formula; system; functional; remark; result
aqueous TaO(OH)2-OTaO(OH)2 + HBr reaction (Ta–O cleavage, Ta2O5 cluster model); pathway with the new ligand coordinating to the metal first, 3 additional explicit waters, preformed etchant complex at 1 mol/L; ωB97M-V/C-PCM//B3LYP-D4; "this method missed its lab check; the change with temperature is unreliable; the metal has fewer neighbors than in many solids, so may react far more easily than its film; the metal may hold too few waters; ωB97M-V's barriers on metals are below measured ones; forms with a further bridge, which can be much lower, were left out"; log10 of the Eyring rate per bond in s⁻¹ (80 °C, 1 mol/L of preassociated etchant) 0.5
AlCl3 adsorbed on fluorinated wurtzite ZnO(10-10), with 11.9 F per nm²; coverage 0.75 per nm², intact; ωB97M-V//r2SCAN+rVV10; "not checked against measurements; counts from the monomer, though the vapour can be largely dimers; the surface is metastable, as it has a lower form; at best metastable, as a reacted form is lower in r2SCAN+rVV10; a bond of the surface opens"; adsorption energy (negative if bound) -2.30 eV